formula & symmetry & functional & real permittivity ε′ at 633 nm & ε″(633 nm) \\
\hline
YAu4Ga2Al & R-3m & r²SCAN & -10 & 19 \\